Calculated properties

PBEsol on HSE06 geometries run on hexagonal La2O3 in P-3m1, No. 164, aluminum–yttrium defect pair (Al_La–Y_La), charge +1, spin 1/2, about C1 symmetry, nucleus: La with 7 O at 2.34 to 2.84 Å, 4.62 Å from the atom with the most spin (remark: a lower, rearranged state exists; the isotropic part lacks core polarization) finished: isotropic ¹³⁹La hyperfine coupling a = 15.4 MHz, axial ¹³⁹La hyperfine coupling b (A∥ = a + 2b) = 9.08 MHz